First-principles data

Task: estimate the r2SCAN ΔSCF on r2SCAN+rVV10 geometries result for a Zn atom (in C2H5Zn; bonded to C, and to 2 O of the surface) of the adsorbed product of the step O-H* + ZnEt2 → O-ZnEt* + C2H6 on a-Al2O3 functionalized with OH at 7.2 groups/nm² (at a coverage of 0.90/nm²) (remark: not checked against measurements; one small patch, and a learned potential made the glass; the surface is metastable, as it has a lower form; the product may have lower forms).
Answer: Zn 2p3/2 binding-energy shift from the gas-phase ZnEt2 reference (Zn bonded to 2 C) -0.74 eV, initial-state part of the Zn 2p3/2 shift (relative to Zn bonded to 2 C in gaseous ZnEt2) -0.16 eV and final-state (screening) part of the Zn 2p3/2 shift (relative to Zn bonded to 2 C in gaseous ZnEt2) -0.58 eV

Q: What does PBEsol ΔSCF on r2SCAN+rVV10 geometries give for a C atom (in C5H7CuO2; bonded to O and 2 C; one of 2 alike) of the adsorbed product of the step O-H* + Cu(acac)2 → O-Cu(acac)* + Hacac on α-cristobalite SiO2(101) surface with 4.9 single silanol groups per nm² (at a coverage of 0.61/nm²) (remark: its lab check passed, but had no case like this; the product may have lower forms)?
A: The C 1s BE (vs. E_vac of the adsorbate-free surface, one-point calibration to experiment) is 292.82 eV.

Task: estimate the r²SCAN result for a pair made of a La dopant on a Hf site and a N dopant on an O site (La_Hf–N_O) in hafnon (hafnium(IV) silicate) (most stable geometry for each charge state) (remark: the pair may not be bound; not checked against measurements).
Answer: relaxation volume for q = -1, E_F at the VBM 20.1 Å³ and relaxation volume for q = -1, E_F at the CBM 16.1 Å³

Task: estimate the rev-vdW-DF2 with HSE06 band edges result for a Gd dopant on a Pb site (Gd_Pb) in rhombohedral ordered PbZr0.5Ti0.5O3 in R3m (at the 3a Wyckoff position, CN = 9 (O), d_avg = 2.77 Å, Δμ_i = 0 for all exchanged species, referenced to the pure elements) (remark: the guest's 4f shell is frozen; not checked against measurements).
Answer: formation energy ΔE_f with the Fermi level at the center of the bandgap -5.35 eV and defect charge state q (E_F at midgap) 1 e

Task: estimate the HISS result for a pair made of a Zn dopant on an In site and H in an interstitial position (Zn_In–H_i) in bixbyite diindium trioxide (In site with O coordination number 6 and average bond distance 2.19 Å, supercell moment 1 μB for charge +1, 0 μB for charge 0, metastable atomic arrangement for charge 0) (remark: such values missed their lab check).
Answer: classical (Franck-Condon) emission energy for radiative electron capture at charge +1 1.16 eV

Q: What does PBEsol ΔSCF on r2SCAN+rVV10 geometries give for a surface N atom (bonded to 3 Al, and to Hf of the adsorbate; 0.1 Å above the adsorbate-free surface's top heavy atom) beside adsorbed HfCp(NMe2)3 (with a ligand detached from its metal) on bare AlN(10-10) (coverage 0.59 per nm²) (remark: its lab check passed, but had no case like this; partly dissociated, with a bond stretched by over 18%; at best metastable, as a reacted form is lower)?
A: The N 1s BE shift from the substrate signal is -0.29 eV.

Task: estimate the HSE result for a pair made of a C dopant on an O site and a C dopant on an O site (C_O–C_O) in ferroelectric orthorhombic hafnium(IV) oxide (charge -1, spin 1/2, on the O site with 4 Hf at a mean 2.18 Å and the O site with 4 Hf at a mean 2.18 Å, about C1 symmetry, nucleus: Hf with 5 O at 2.07 to 2.22 Å and 2 C at 2.14 to 2.18 Å, 2.18 Å from the atom with the most spin) (remark: hardly checked against measurements for such a metal; the electron may be partly the host's own; the orbital term is left out, and may be large; the isotropic part lacks core polarization).
Answer: ¹⁷⁷Hf A-tensor eigenvalue of smallest magnitude -9.81 MHz, ¹⁷⁷Hf A-tensor eigenvalue of intermediate magnitude -10.8 MHz and ¹⁷⁷Hf principal hyperfine coupling constant (largest in magnitude) -11.1 MHz

Q: What does LAK on r2SCAN geometries give for a Ga atom (bonded to 5 O; to 4 O without the defect; 3.62 Å from the defect) at interstitial H (charge -1; as H on metal; nearest metals Zn at 1.8 Å, In at 2.0 Å, Zn at 2.0 Å, Ga at 3.1 Å and Zn at 3.6 Å) in amorphous In-Ga-Zn-O (In:Ga:Zn = 1:3:2) (remark: such values missed their lab check; a learned potential made the glass; usually not the lowest form at this charge; includes a lasting rearrangement of the glass)?
A: The nuclear quadrupole coupling constant C_Q of ⁷¹Ga is 19.5 MHz.